Simulation summary

Within r²SCAN, Reuss's bound at 300 K, ZrY$_{3}$O [Pm$\bar{3}$m] is found to have a r2SCAN-calculated K$_{Reuss}$ at 300 K of 66.6 GPa.